compound	symmetry	case	method	remark	result
TaNb3P4	C2	-1.5% biaxial strain in the (001) plane	PET-OMat-S (machine-learned potential)	-	energy relative to the unstrained cell 10.47 meV/atom; mean in-plane stress, positive in tension -7.021 GPa
Al2PAs	No. 156	+3% biaxial strain parallel to (0001)	GFN1-xTB (tight binding)	-	energy relative to the unstrained cell 16.67 meV/atom; mean in-plane stress, positive in tension 3.893 GPa
Sn2S3Se	No. 44	+0.75% biaxial strain parallel to (001)	PET-OMat-S (machine-learned potential)	-	energy relative to the unstrained cell 0.534 meV/atom; mean in-plane stress, positive in tension 0.446 GPa
Li2SbNbO6	No. 148	-1% [11-20] uniaxial strain	PET-OMat-S (machine-learned potential)	-	energy relative to the unstrained cell 0.700 meV/atom; uniaxial stress, positive in tension -2.033 GPa
VNbO4	No. 51	+1.5% [010] uniaxial strain	MACE-MPA-0 (machine-learned potential)	-	energy relative to the unstrained cell 1.673 meV/atom; uniaxial stress, positive in tension 1.931 GPa
Nb2AsP	No. 44	+2% biaxial strain parallel to (001)	DFT-PBE	-	energy relative to the unstrained cell 13.41 meV/atom; mean in-plane stress, positive in tension 6.344 GPa
Si5C3	No. 8	-2.4% biaxial strain parallel to (001)	PET-OMat-S (machine-learned potential)	-	energy relative to the unstrained cell 13.47 meV/atom; mean in-plane stress, positive in tension -6.999 GPa
marcasite-type ruthenium diantimonide	-	-2.4% biaxial strain parallel to (001)	DFT-PBE	-	energy relative to the unstrained cell 25.71 meV/atom; mean in-plane stress, positive in tension -8.117 GPa
Co2Ag	I4/mmm	-1.2% biaxial strain in the (001) plane	MACE-MPA-0 (machine-learned potential)	-	energy relative to the unstrained cell 0.889 meV/atom; mean in-plane stress, positive in tension -0.864 GPa
SnGePCl	-	sheet, +0.75% biaxial strain in its plane	DFT-PBEsol	-	energy relative to the unstrained cell 0.306 meV/atom; mean in-plane stress, positive in tension 0.526 N/m
Mg3ZnO4	No. 160	+2% biaxial strain parallel to (0001)	rigid-ion Morse (force field)	-	energy relative to the unstrained cell 8.438 meV/atom; mean in-plane stress, positive in tension 6.879 GPa
CdF2 (cadmium difluoride)	-	two-dimensional structure, +3% in-plane biaxial strain	PET-OMat-S (machine-learned potential)	-	energy relative to the unstrained cell 11.51 meV/atom; mean in-plane stress, positive in tension 1.652 N/m
Cu2O (dicopper oxide)	No. 224	+3% biaxial strain parallel to (111), zero out-of-plane strain	PET-MAD-S 1.6 (machine-learned potential)	-	energy relative to the unstrained cell 17.60 meV/atom; mean in-plane stress, positive in tension 6.942 GPa
InGaTe2	I222	-3% biaxial strain in the (001) plane	vdW-DF-C09	-	energy relative to the unstrained cell 10.76 meV/atom; mean in-plane stress, positive in tension -2.045 GPa
ZrHfO4	No. 115	-1% biaxial strain parallel to (001)	PET-MAD-S 1.6 (machine-learned potential)	-	energy relative to the unstrained cell 4.175 meV/atom; mean in-plane stress, positive in tension -6.050 GPa
InGa2AlSb4	R3m	+3% biaxial strain in the (0001) plane, other dimensions held	DFT-PBEsol	-	energy relative to the unstrained cell 18.36 meV/atom; mean in-plane stress, positive in tension 3.066 GPa
BN (boron nitride)	No. 42	-3% [001] uniaxial strain	GFN1-xTB (tight binding)	-	energy relative to the unstrained cell 20.77 meV/atom; uniaxial stress, positive in tension -24.09 GPa
HfTiV2N4	No. 10	+3% biaxial strain parallel to (001)	GFN1-xTB (tight binding)	doubtful: it relaxed to a cell whose proportions differ from the given one's by over 8%	energy relative to the unstrained cell 15.04 meV/atom; mean in-plane stress, positive in tension 8.974 GPa
CdHg3Br8	P-42m	+2% biaxial strain in the (001) plane	PET-OMAD-S+D3(BJ) (machine-learned potential)	-	energy relative to the unstrained cell 1.167 meV/atom; mean in-plane stress, positive in tension 0.314 GPa
anatase titanium(IV) oxide	No. 141	-2% [110] uniaxial strain	Buckingham (force field)	-	energy relative to the unstrained cell 2.299 meV/atom; uniaxial stress, positive in tension -3.216 GPa
TiMoAl4	No. 38	+2% biaxial strain parallel to (010), zero out-of-plane strain	EAM (force field)	doubtful: it relaxed to a cell whose proportions differ from the given one's by over 8%	energy relative to the unstrained cell 4.551 meV/atom; mean in-plane stress, positive in tension 2.083 GPa
3C-carborundum	-	+1% biaxial strain parallel to (001), zero out-of-plane strain	GFN1-xTB (tight binding)	-	energy relative to the unstrained cell 3.258 meV/atom; mean in-plane stress, positive in tension 4.531 GPa
Sc2GeSiO7	No. 8	+1.6% biaxial strain parallel to (001)	r²SCAN+rVV10	-	energy relative to the unstrained cell 3.847 meV/atom; mean in-plane stress, positive in tension 3.243 GPa
NiSi2 (nickel disilicide)	No. 225	+2% biaxial strain parallel to (110)	GFN1-xTB (tight binding)	-	energy relative to the unstrained cell 3.079 meV/atom; mean in-plane stress, positive in tension 1.520 GPa